DFT results

Zn–C2H5 bond cleavage in adsorbed Zn(C2H5) to give adsorbed fragments on Cu(111) was studied in harmonic transition-state theory on r2SCAN+rVV10//rev-vdW-DF2 (remark: the same calculation in rev-vdW-DF2 missed its lab check on barriers), where its log10 of the forward rate constant in s⁻¹ (200 °C) equals 2.8, its log10 of the forward rate constant in s⁻¹ (300 °C) equals 4.4, its log10 of the forward rate constant in s⁻¹ (400 °C) equals 5.5 and its log10 of the backward rate constant in s⁻¹ (300 °C, per site at unit coverages) equals 9.3.